First-principles data

Compound  Space group  Theory  Result  expt.
rhombohedral arsenic telluride  -  HSE06+D3  electronic dielectric constant 34.49; lowest zone-centre optical mode frequency 47 cm^-1; highest Γ-point phonon frequency including LO–TO splitting 226 cm^-1  -
PbVO3  No. 11  HSE06, on the structure from r²SCAN+U  electronic dielectric constant 4.87  -
ordered Hf0.5Zr0.5O2  No. 115  r2SCAN meta-GGA  electronic dielectric constant 4.90; lowest zone-centre optical mode frequency 78 cm^-1; highest Γ-point phonon frequency including LO–TO splitting 735 cm^-1; mean wavenumber of the polar vibrational modes 84 cm^-1  -
Ga4Al6BiSb7As2  P1  r²SCANh  electronic dielectric constant 11.16; lowest zone-centre optical mode frequency 56 cm^-1; highest Γ-point phonon frequency including LO–TO splitting 348 cm^-1  -
MgCdSi2P4  No. 7  HSEsol  electronic dielectric constant 8.27; lowest zone-centre optical mode frequency 62 cm^-1; highest Γ-point phonon frequency including LO–TO splitting 542 cm^-1  -
NaNb3O5F6  No. 182  r²SCANh  electronic dielectric constant 3.15; lowest zone-centre optical mode frequency 31 cm^-1; highest Γ-point phonon frequency including LO–TO splitting 897 cm^-1  -
CsSb2I7  Fmm2  r2SCAN meta-GGA  electronic dielectric constant 7.42  -
Cs3LuHf2Ge3TeO16  No. 8  r²SCANh  electronic dielectric constant 2.48; lowest zone-centre optical mode frequency 35 cm^-1; highest Γ-point phonon frequency including LO–TO splitting 878 cm^-1  -
CaAlB3O7  No. 67  r2SCAN meta-GGA  electronic dielectric constant 3.00; lowest zone-centre optical mode frequency 107 cm^-1; highest Γ-point phonon frequency including LO–TO splitting 1400 cm^-1  -
calcium tungstate (CaWO4)  No. 141  r²SCAN0  electronic dielectric constant 2.91; lowest zone-centre optical mode frequency 73 cm^-1; highest Γ-point phonon frequency including LO–TO splitting 1019 cm^-1  CaWO4 (scheelite, I41/a): electronic permittivity 3.65 (in the basal plane)
Cs4Al2O4(O2)  No. 5  r²SCAN0  electronic dielectric constant 2.67; lowest zone-centre optical mode frequency 28 cm^-1; highest Γ-point phonon frequency including LO–TO splitting 963 cm^-1  -
Pb2Te3  C2/c  r2SCAN meta-GGA  electronic dielectric constant 19.11  -
ordered W0.5Mo0.5O3  No. 14  r²SCAN+U  electronic dielectric constant 5.36; lowest zone-centre optical mode frequency 36 cm^-1; highest Γ-point phonon frequency including LO–TO splitting 1052 cm^-1; lowest polar phonon frequency 36 cm^-1  -
Cs2Hf2Ge3Ta2O16  No. 35  r²SCANh  electronic dielectric constant 2.44; lowest zone-centre optical mode frequency 30 cm^-1; highest Γ-point phonon frequency including LO–TO splitting 923 cm^-1  -
pyrite-type silica  -  r²SCAN0  electronic dielectric constant 3.51; lowest zone-centre optical mode frequency 360 cm^-1; highest Γ-point phonon frequency including LO–TO splitting 1023 cm^-1  SiO2 (amorphous): electronic permittivity 2.25
CaGe3Se4  R3m  B3LYP  electronic dielectric constant 10.50; lowest zone-centre optical mode frequency 61 cm^-1; highest Γ-point phonon frequency including LO–TO splitting 217 cm^-1  -